crystal, space group, system, method, remark, result
Au2NiLa, "Cmcm, No. 63", "(001)-oriented surface, d_slab = 7.5 Å", DFT-r2SCAN, -, mean distance to the nearest neighbour 2.624 Å; distance between the film's outermost nuclei 6.395 Å; shortest distance between two atoms 2.568 Å
GeP, -, "silicon substitutional on phosphorus in a sheet, 1 of 24 replaced", PET-MAD-S 1.6 (machine-learned potential), -, substitution energy 1.19 eV
CrTa2Se6, "C2/m, No. 12", "nanosheet, 1L nanosheet", rVV10, -, density of states within about 0.2 eV of the Fermi level 0.358 states/eV per atom; spin polarisation near the Fermi level -39.20 %; largest spin moment on one atom 2.532 μB
MgYAu2, P4/mmm, -, PET-OMat-S (machine-learned potential), without LO-TO splitting, top optical phonon 216 cm⁻¹